Simulation summary

| formula | space group | system | functional | remark | result |
|---|---|---|---|---|---|
| AlSBr | C2/m, #12 | - | HSE06+D3 | - | a-axis length 14.27 angstrom; lattice constant b 3.691 angstrom; unit-cell edge length c 6.800 angstrom; ρ 2.774 g/cm³; avg. NN distance r_NN 2.259 angstrom; angle β between the conventional lattice vectors a and c 111.8 degrees |
| ordered Sn0.5Ge0.25Si0.25 | I212121, #24 | - | HSE | doubtful: the gap is so narrow that the bands may be inverted | effective mass of electrons 0.02 m_e |
| VMoSi3Ge | Cm, #8 | - | LDA | - | density of states within about 0.4 eV of the Fermi energy 0.340 states/eV per atom |
| Y2ZrRh3 | P-3m1, #164 | - | PET-OMat-S (machine-learned potential) | - | modulus of rigidity (Hill average) 35.58 GPa; E_Hill 97.22 GPa; C11 174.6 GPa; C12 101.8 GPa; C13 94.72 GPa; C33 159.0 GPa |
| Li4CuNBrCl | Imm2, #44 | - | PET-OMat-S+D3(BJ) (machine-learned potential) | - | atomic volume 15.5 Å³ per atom |
| NbPd2Cu | P4/mmm, #123 | - | PET-OMat-S (machine-learned potential) | - | atomic volume 15.3 Å³ per atom |
| ordered InP0.4Sb0.6 | Imm2, #44 | - | GGA-PBEsol | - | frequency of the lowest Γ-point optical mode (negative values denote imaginary frequencies) 34.62 cm⁻¹; mean κ_lat (T = 300 K) 8.993 W/m-K; average lattice thermal conductivity of the isotopically pure crystal at 300 K 9.018 W/m-K |
| Ti6PdPt | Pm-3, #200 | (110) biaxial strain, ε = +1.5% | r²SCAN | - | density of states within about 0.2 eV of the Fermi energy 1.222 states/eV per atom; strain energy 4.114 meV per atom; ⟨σ_∥⟩ (tension positive) 2.752 GPa |
| purple plague (AuAl2) | - | - | HSE | - | frequency of the lowest Γ-point optical mode (negative values denote imaginary frequencies) 227.8 cm⁻¹ |
| wurtzite MgSe | P63mc | -4.5% biaxial strain in the (10-10) plane | r2SCAN+rVV10 | - | atomic volume 24.8 Å³ per atom |
| BeAl2SiAs4 | I-42m, #121 | - | AM05 | - | orientationally averaged effective hole mass (harmonic average) 0.242 m_e |
| Pd2Ga3 | P-3m1, #164 | in the unit cell of Pd2Al3 | LDA | - | density of states within about 0.2 eV of the Fermi energy 0.276 states/eV per atom |